First-principles data

* diamond-cubic Ge (space group Fd-3m), N on Ge's site next to interstitial O, in its lowest form at each charge: r²SCAN relaxation volume for q = -1, EF at the VBM -5.8 Å³, relaxation volume ΔV_rel of the -1 charge state, Fermi energy at the conduction band edge -13.3 Å³, biaxial strain coefficient of the defect formation energy ((001) plane, tensile positive), lowest value over all orientations, charge state -1, Fermi energy at the valence-band edge 30 meV/%, upper bound over defect orientations of the formation energy change per unit tensile biaxial strain in the (001) plane, charge -1, Fermi level at VBM 37 meV/%, lowest slope of formation energy vs. tensile strain among defect orientations, uniaxial stress along [110], charge -1, Fermi level at the valence band maximum -89 meV/%, max. dE_f/dε over orientations (uniaxial stress ∥ [110], tensile ε > 0, q = -1, EF = E_VBM) 119 meV/%
* amorphous In-Ga-Zn oxide (In:Ga:Zn = 1:2:1), In atom (bonded to 5 O at 2.07 to 2.22 Å), defect-free, quenched sample 1: LAK on r2SCAN geometries (remark: such values missed their lab check, which had only other elements; a learned potential made the glass) ¹¹⁵In quadrupolar coupling constant C_Q 154 MHz
* amorphous In-Ga-Zn oxide (In:Ga:Zn = 3:1:2), O atom (of a hydroxyl; neighbours Zn at 2.01 Å (which has 6 O), In at 2.18 Å (5 O), In at 2.36 Å (6 O); H at 0.967 Å; 0.97 Å from the defect) at interstitial H (charge +1; as a hydroxyl; nearest metals Zn at 2.4 Å, In at 2.5 Å, Ga at 2.6 Å, Ga at 2.9 Å and In at 2.9 Å), 1 eV broadening, energy scale calibrated to ZnO's measured peak: r2SCAN with half a core hole (remark: such values missed their lab check; a learned potential made the glass; includes a lasting rearrangement of the glass) oxygen K-edge photoabsorption onset (defined by σ reaching 0.25 Mb) 533.39 eV, centroid energy of the O K-edge absorption spectrum between 528 and 548 eV 540.03 eV, photon energy of the 1st of 2 absorption maxima at the oxygen K edge 535.3 eV, O K-edge absorption peak energy (2nd of 2 peaks) 541.1 eV
* bulk ZrF4 (space group C2/c), etch reaction ZrF4(s) + 3 HCl(g) → ZrFCl3(g) + 3 HF(g): RPBE//r2SCAN+rVV10 (remark: only r2SCAN+rVV10 has a lab check's verdict) overall reaction energy per removed atom 1.10 eV
* BaPd₂Bi₂ (space group P2₁/m), at the r2SCAN equilibrium geometry, lattice constants ordered b < a < c: LAK + Boltzmann transport with a constant relaxation time (remark: the same calculation in r2SCAN missed its lab check on Hall coefficients for a constant mean free path; without dispersion, so weakly bound layers or chains may lie too far apart; so anisotropic that a polycrystal's value can lie far from the mean) low-field ordinary Hall constant at 295 K, averaged over field directions (positive if hole-like) 3.08 ×10⁻¹⁰ m³/C
* wurtzite AlN with In on 16.7% of the cation sites and Y on 16.7% of the cation sites, stress-free, one quasi-random Al32In8Y8N48 cell: r2SCAN+rVV10 mean atomic charge of Al from Bader analysis 2.49 e, mean atomic charge of In from Bader analysis 1.51 e, mean atomic charge of Y from Bader analysis 1.97 e, mean atomic charge of N from Bader analysis -2.24 e
* a free-standing (001) film of 4 cation layers cut from brookite (Pbca) TiO2, indexed on a 9.2 × 5.4 × 5.1 Å cell, bare: r2SCAN+rVV10 (remark: not checked against measurements) average bond length d_avg in cation layer 1 from the surface (mean of both sides of the slab) 1.867 Å, average bond length d_avg in cation layer 2 from the surface (mean of both sides of the slab) 1.937 Å
* gas-phase reaction AlCl2(Me-amd) → AlCl2 + Me-amd, Me-amd: N,N'-dimethylacetamidinato: a collision-limit estimate on PBE0-D3(BJ) (remark: not checked against measurements) log10 of the upper-bound first-order rate constant (s⁻¹) in the high-pressure limit at 200 °C -35.3, log10 of the upper-bound first-order rate constant (s⁻¹) in the high-pressure limit at 300 °C -25.6, log10 of the upper-bound first-order rate constant (s⁻¹) in the high-pressure limit at 400 °C -18.8
* gaseous GaS, name: gallium monosulfide: ωB97M-V//ωB97X-D3(BJ) S 3p AO contribution to the excess-electron MO (optimized anion) 48 %, Ga 4s AO contribution to the excess-electron MO (optimized anion) 25 %, Ga 4p AO contribution to the excess-electron MO (optimized anion) 20 %, excess-electron MO fraction outside the free atoms' occupied AO shells (optimized anion) 7 %, RMS radius of the excess-electron orbital in the relaxed anion 2.1 Å
* F⁺ elimination from C₂F₃⁺ in vacuum to yield CF₂C, parent molecule: trifluorovinyl radical: ωB97M-V//ωB97X-D3(BJ) (remark: not checked against measurements; a ground state's spin is unsure) energy change on dissociation at 0 K 11.97 eV
* an isolated pair of neutral Mo and Ru atoms, lowest electronic state found, classical scattering by the repulsive part of the potential, by centre-of-mass energy: scalar-relativistic PBE0 (remark: not checked against measurements) momentum-transfer cross section at 100 eV 4.38 Å², momentum-transfer cross section at 300 eV 2.97 Å², momentum-transfer cross section at 1000 eV 1.76 Å², momentum-transfer cross section at 3000 eV 0.942 Å²
* Cl-terminated (1̄11) surface of monoclinic HfO₂ with 9.2 Cl atoms per nm², reaction Hf* + 4 Cl* + CH3CN(g) → Hf vacancy + HfCl4(CH3CN)(g) at a top Hf atom (originally bonded to 4 O and 3 Cl), periodic surface cell, 1.31 nm² in area: HSE06-D3(BJ)//r2SCAN+rVV10 (remark: not checked against measurements; includes the strain of a crowded layer; may include a rearrangement of the surface) overall reaction energy per removed atom 1.14 eV
* HfF₄ adsorbed on Ru(0001)-(2×2)-O with 0.25 ML O in hcp hollows, molecularly adsorbed at 0.99 per nm²: r2SCAN+rVV10 shortest interfacial F-Ru bond, adsorbate F to substrate Ru 2.36 Å, shortest interfacial Hf-O bond, adsorbate Hf to substrate O 2.17 Å, largest change in Hf-F bond length on adsorption 0.143 Å
* gaseous CaI2⁺, doublet, rearranged, cation of: calcium diiodide: ωB97X-D3(BJ) smallest Ca–I separation 2.795 Å, I–Ca–I interatomic angle 70 °
* gaseous (SiMeCl2)2⁺, doublet, cation of: 1,1,2,2-tetrachloro-1,2-dimethyldisilane: ωB97X-D3(BJ) ZPE 2.248 eV
* gas-phase reaction InCl2(NHtBu) → InCl2(NH2) + Me2C=CH2: CCSD(T)//PBE0-D3(BJ) (remark: not checked against measurements) ΔH‡_298K for a single step 268.4 kJ/mol